Ba2TiVO6 (I4/mmm) by r2SCAN+U => E_above_hull 46 meV atom⁻¹, crystallographic density D_x 6.18 g/cm³
triclinic OsHCl6 (No. 2) by r2SCAN+rVV10 => E_above_hull 23 meV atom⁻¹, cohesive energy E_c 2.99 eV atom⁻¹, crystallographic density D_x 3.77 g/cm³, formation energy with SOC -0.643 eV atom⁻¹